We ran PBEsol on NbTaN2 (P-3m1) and found that its Debye temperature from elastic wave velocities is 629.7 K. When NaCl-type scandium arsenide (at 10 GPa) is calculated with PBEsol, the bulk modulus B is 131 GPa. We ran PBEsol on silicon-II and found that its lattice parameter a is 4.781 Å, its c-axis length is 2.634 Å, its ρ is 3.098 g/cm^3, its avg. NN distance rNN is 2.480 Å and its average distance from Si to its 6 nearest neighbors is 2.531 Å. Measurements on Si (phase not stated) find a density of 2.33 g/cm³ (77 K). When B2 TiRu (Pm-3m, #221) is calculated with PBEsol, the bulk modulus B is 235 GPa.